Simulation summary

[ωB97M-V/SMD//B3LYP-D4] reaction of the F⁻ anion with the silicon nitride model compound Si(OH)3-NHSiH3 to break the Si–N bond under aqueous conditions, 2 additional explicit water molecules, 1 M etchant, associative mechanism (remark: this method missed its lab check; ωB97M-V's Si-N barriers are far below those from measured etch rates): gas-phase electronic energy component of the Gibbs free energy of activation at 25 °C = 64.4 kJ mol⁻¹, continuum solvation term of the activation Gibbs energy ΔG‡ at 25 °C = -10.1 kJ mol⁻¹, ZPE contribution to ΔG‡ at 25 °C = -7.5 kJ mol⁻¹, thermal contribution to the activation enthalpy (excluding zero-point energy) at 25 °C = -2.8 kJ mol⁻¹, −TΔS‡ at 25 °C = 6.6 kJ mol⁻¹
[PBEsol on HSE06 geometries] 4H-silicon carbide, Ge_Si-B_C associate, 4H polytype, charge +1, spin 1, on the hexagonal site of Si and the quasi-cubic site of C, about C1 symmetry, nucleus: Ge with 3 C at 1.94 to 1.96 Å and 1 B at 2.04 Å, part of the defect, 2.04 Å from the atom with the most spin (remark: the ground state is unsure; the isotropic part lacks core polarization): a_iso(⁷³Ge) = 0.43 MHz, anisotropic ⁷³Ge hyperfine coupling constant b (A∥ = a + 2b) = -3.21 MHz
[transition-state theory on HSE06-D3(BJ)//r2SCAN+rVV10 with a ωB97M-V cluster correction] β-Si3N4(0001) with NH2 at 6.0 × 10¹⁴ cm⁻² and NH at 6.0 × 10¹⁴ cm⁻², reaction N-SiH2(NH2)* + NH3 → N-SiH(NH2)2* + H2 (co-reactant's ligand exchange; following N-H* + SiH2(NEt2)2 → N-SiH2(NEt2)* + HNEt2 and then N-SiH2(NEt2)* + NH3 → N-SiH2(NH2)* + HNEt2; the grafted Si is bonded to one NH of the surface), 1.50 nm² supercell (remark: r2SCAN+rVV10 missed its lab check on barriers): log10 k for the surface reaction of the adsorbed reactant (k in s⁻¹, 300 °C) = -2.5, log10 k for the surface reaction of the adsorbed reactant (k in s⁻¹, 400 °C) = -0.5
[r²SCAN] aluminum arsenide, H_i-Be_Al associate, charge 0, C3v symmetry, local vibrational mode: the 2nd highest of 5, 2-fold degenerate: harmonic vibrational wavenumber = 540 1/cm, harmonic vibrational frequency (64-site supercell, single k-point) = 553 1/cm, harmonic frequency with the defect's H replaced by D = 536 1/cm
[HSE] baddeleyite-type hafnium oxide, substitutional Tc on the Hf site, charge 0, spin 3/2, about C1 symmetry, nucleus: O with 1 Tc at 2.13 Å and 3 Hf at 2.15 to 2.27 Å, 2.13 Å from the atom with the most spin: smallest-magnitude principal value of the ¹⁷O hyperfine tensor = -0.18 MHz, ¹⁷O A-tensor eigenvalue of intermediate magnitude = -4.89 MHz, ¹⁷O HFC principal value A_ii (greatest in magnitude) = -5.98 MHz, core correction A_1c to the ¹⁷O Fermi-contact hyperfine coupling = 1.50 MHz
[r2SCAN+rVV10] tungsten diselenide in P63/mmc, 2H polytype, [10-10] uniaxial tension, all other stress components zero: relative change in volume ΔV/V_0 under 1% tensile strain = 0.6 %, relative change in volume ΔV/V_0 under 2.5% tensile strain = 1.6 %, relative change in volume ΔV/V_0 under 5% tensile strain = 3.1 %, relative change in volume ΔV/V_0 under 7.5% tensile strain = 4.5 %, relative change in volume ΔV/V_0 under 10% tensile strain = 6.0 %, relative change in volume ΔV/V_0 under 12.5% tensile strain = 7.4 %
[PBEsol on HSE06 geometries] germanium, V_Ge-S_Ge associate, at the measured lattice, charge +1, spin 1/2, about Cs symmetry, nucleus: Ge with 4 Ge at 2.45 to 2.46 Å, 4.16 Å from the atom with the most spin (remark: probably depends on the cell's size; sensitive to the k-mesh; rough, as it's sensitive to the k-mesh; the isotropic part lacks core polarization): a_iso(⁷³Ge) = -4.77 MHz, anisotropic ⁷³Ge hyperfine coupling constant b (A∥ = a + 2b) = -1.75 MHz
[r²SCAN] amorphous phase of In-Ga-Zn-O with 5:1:3 cation stoichiometry, O atom (bonded to 1 Ga and 3 Zn; 2.84 Å from the defect) at an O vacancy (charge +2; the missing O was bonded to 2 In and 2 Zn; nearest metals In at 2.1 Å, Zn at 2.4 Å, In at 2.5 Å, Zn at 2.7 Å and Zn at 2.9 Å) (remark: such values missed their lab check; a learned potential made the glass; includes a lasting rearrangement of the glass): ¹⁷O C_Q = -1.25 MHz, electric-field-gradient (EFG) asymmetry η = 0.32
[rev-vdW-DF2] elementary step HN(CH3)2* → N(CH3)2* + H* at the Si/Ti-terminated (0001) surface of Ti5Si3 (remark: the program warned about an electronic state): TS N···H distance (bond cleavage) = 1.37 Å, imaginary frequency of the transition state (magnitude, rigid slab) = 1274 1/cm, Q_ads^TS (Bader, net) = -0.47 e, ΔE_ZPE‡ for the forward reaction = -0.22 eV
[rev-vdW-DF2] CHOH adsorbed on Ru(0001) already carrying 5.9 Cl adatoms per square nanometre, surface cell area 1.02 nm² (remark: this method missed its lab check on clean surfaces; an adsorbed state may be short-lived): E_form (ref. CH4(g), H2O(g), H2(g)) = 1.42 eV, E_ads − E_ads(clean surface), positive if weaker = 0.28 eV
[r2SCAN+rVV10] α-cristobalite SiO2(101) surface with 4.9 single silanol groups per nm², band of the Si-O stretch of O bonded to Hf and Si (mixed with the Hf-O stretch of O bonded to Hf and Si; one mode per cell) at the reacting site after the step O-HfI3* + H2S → O-HfI2(SH)* + HI (earlier: HfI4 binds at O-H and loses I as HI), cell area 1.6 nm² (remark: not checked against measurements; the product may have lower forms): per-cell infrared absorption intensity for light polarized normal to the surface = 360 km/mol
[HSE] orthorhombic yttrium fluoride in Pnma, H_F center, 8d lattice site, coordination shell of 3 yttrium and 8 fluorine atoms, mean neighbour distance 2.55 Å: distance between H and its nearest neighbor Y in the -3 charge state = 2.05 Å, distance of the H atom from the lattice site, charge -3 = 0.92 Å, distance between H and its nearest neighbor Y in the -4 charge state = 2.06 Å, distance of the H atom from the lattice site, charge -4 = 0.97 Å
[PBEsol ΔSCF on r2SCAN+rVV10 geometries] bare Cu(111) surface, C atom (in CH3; bonded to 3 H, and to 3 Cu of the surface) of reacted CdMe2 (split into CH3Cd (on Cu) and CH3 (on Cu)), at a coverage of 1.14/nm² (remark: not checked against measurements; other products may be lower): core-level C 1s binding-energy shift (relative to C bonded to 3 H and Cd in gaseous CdMe2, after adding the adsorbate-free surface's work function) = -0.85 eV
[RPBE//rev-vdW-DF2] Ni(CH2CHCH2)2* dissociation to Ni(CH2CHCH2)(CH2CHCH)* + H* on the (100) face of Ni-terminated δ-Ni2Si, axes chosen so that b < a < c, carrying 13.4 Si per nm², surface cell area 1.05 nm² (remark: the surface itself rearranges): activation energy from the adsorbed reactant = 1.36 eV, transition-state level on the energy profile, with the gas-phase reactant as zero = -0.46 eV
[harmonic transition-state theory on optB88-vdW//rev-vdW-DF2] the reaction Ni(CH3CH(CH2)NCHCHNCH(CH3)CH3)* → Ni* + CH3CH(CH2)NCHCHNCH(CH3)CH3* on Al-terminated NiAl(100) (remark: the same calculation in rev-vdW-DF2 missed its lab check on barriers): decadic logarithm of the forward rate coefficient in s⁻¹ at 200 °C = 2.5, decadic logarithm of the forward rate coefficient in s⁻¹ at 300 °C = 4.3, decadic logarithm of the forward rate coefficient in s⁻¹ at 400 °C = 5.6, log10 of the reverse rate coefficient in s⁻¹ per surface site at 300 °C, for unit coverages of the reacting species = 1.7
[DD-r2SCAN] IGZO in P2/m, O_i-Al_Ga associate, cation-ordered structure, total magnetic moment 1 μB for q = -1 and 0 μB for q = -2, metastable configuration at q = -2 (remark: one charge is never the lowest (negative U); the pair isn't bound at some charges; one vibration describes it poorly; from an extrapolated curve; such barriers missed their lab check, and real ones can be far lower): classical barrier to hole trapping by the defect in charge state -2, from configuration-coordinate curves = 1.44 eV
[r²SCAN] a-In-Hf-Zn-O (In:Hf:Zn = 3:1:2) containing an H_i defect, charge -1, hydroxyl O bonded to Zn at 1.98 Å and In at 2.10 and 2.27 Å, next O at 1.86 Å from H (remark: a learned potential made the glass; this method's wavenumbers just missed their lab check): ω(O-H), harmonic stretch = 3452 1/cm, d(O–H) = 0.978 Å, net atomic charge of H from Bader analysis = 0.59 e
[r²SCAN] a-GaZnO (Ga:Zn = 1:5), O atom (bonded to 4 Zn; 2.84 Å from the defect) at interstitial H (charge +1; as a hydroxyl; nearest metals Zn at 2.4 Å, Zn at 2.5 Å, Zn at 2.5 Å, Zn at 2.6 Å and Zn at 2.6 Å) (remark: such values missed their lab check; a learned potential made the glass): ¹⁷O C_Q = -1.19 MHz, electric-field-gradient (EFG) asymmetry η = 0.46
[harmonic transition-state theory on RPBE//rev-vdW-DF2] elementary step SiH2F2* → SiHF2* + H* on the Si-terminated ZrSi2(021) surface, axes c < a < b (remark: DFT didn't follow the whole path): log10 of the reverse rate coefficient in s⁻¹ per surface site at 300 °C, for unit coverages of the reacting species = 1.5, log10 of the reactive sticking probability at 300 °C = -7.9
[r²SCAN] a-InZnO (In:Zn = 2:1), O atom (neighbours Zn at 1.96 Å (which has 4 O), In at 2.18 Å (5 O), In at 2.19 Å (6 O), In at 2.20 Å (5 O); 2.42 Å from the defect) at an O vacancy (charge +2; the missing O was bonded to 2 In and 2 Zn; nearest metals Zn at 2.1 Å, In at 2.4 Å, Zn at 2.5 Å, In at 2.7 Å and In at 3.2 Å) (remark: such values missed their lab check; a learned potential made the glass): ¹⁷O C_Q = 1.97 MHz, electric-field-gradient (EFG) asymmetry η = 0.82
[ωB97M-V/SMD//B3LYP-D4] OH⁻-induced splitting of NbO(OH)2-ONbO(OH)2 (Nb2O5 model cluster) at its Nb–O bond under aqueous conditions, hydrolysis reaction, 3 additional explicit waters, etchant concentration 1 mol/L (remark: this method missed its lab check; rough, as its top isn't a saddle; the metal has fewer neighbors than in many solids, so may react far more easily than its film; the metal may hold too few waters; ωB97M-V's barriers on metals are below measured ones; forms with a further bridge, which can be much lower, were left out): gas-phase electronic energy component of the Gibbs free energy of activation at 25 °C = 46.1 kJ mol⁻¹, continuum solvation term of the activation Gibbs energy ΔG‡ at 25 °C = -10.0 kJ mol⁻¹, ZPE contribution to ΔG‡ at 25 °C = -7.8 kJ mol⁻¹, thermal contribution to the activation enthalpy (excluding zero-point energy) at 25 °C = 2.2 kJ mol⁻¹, −TΔS‡ at 25 °C = -5.6 kJ mol⁻¹
[B3LYP-D4/C-PCM] transition state in the aqueous oxidation of the Si-H bond of Si-H on the dimer of a nine-atom cage cut from Si(100) and capped with H (a cluster model of silicon) by H2O2 with HCl, 3 further explicit waters, etchant at 1 mol/L, its parts already together, one-step oxidation; at this point: Si-O forms, H-O forms, Si-H breaks, O-O breaks and H transfer: d(Si–H) for the bond to the leaving group = 1.570 Å, imaginary frequency magnitude = 795 1/cm, internuclear distance of the nascent Si–O bond = 2.928 Å, angle between the incoming and leaving groups at the reaction center = 13 deg
[TASK] near-interface In vacancy at HfO2 on In-terminated InAs(001), 6.7 Å into the InAs from interface 2, the lower cation-terminated (001) face of InAs against HfO2, at a site bonded to 4 As (remark: one site in one model; a broken-symmetry spin state; the same calculation in HSE06 missed its lab check): disproportionation energy U_eff for 2 D^q → D^(q+1) + D^(q−1), q = -2 = 0.40 eV
[r2SCAN+rVV10] free-standing (101)-oriented anatase TiO2 film (I41/amd, 6 cation layers thick), 2×1 cell, bare, 2 Y and 1 V_O per 39 Å² cell with Y substituted for Ti, dopants in the outermost cation layer (remark: not checked against measurements): solution energy (taking up bixbyite Y2O3 and giving off rutile TiO2) = 0.642 eV per Y, dopant-induced shift in the vacuum-level step ΔE_vac (dopant side minus far side) = -1.25 eV